Computed values

rubidium calcium uranium sulfide (Rb2Ca2US6) [C2/m, No. 12] by r²SCAN+rVV10 -> zz component of the Rb electric-field-gradient tensor in its principal axis system -5.36 ×10²¹ V/m², asymmetry parameter of the electric field gradient at Rb 0.31, absolute value of the nuclear quadrupole coupling constant of rubidium 17.3 MHz, frequency of the uppermost Rb NQR line 8.78 MHz, zz component of the Ca electric-field-gradient tensor in its principal axis system 1.05 ×10²¹ V/m², asymmetry parameter of the electric field gradient at Ca 0.10
intermetallic ZrTi2Ir3 [P4/mmm, No. 123], 193Ir Mössbauer spectrum by DFT (r2SCAN) -> average Mössbauer isomer shift (IS) referenced to iridium metal 1.23 mm/s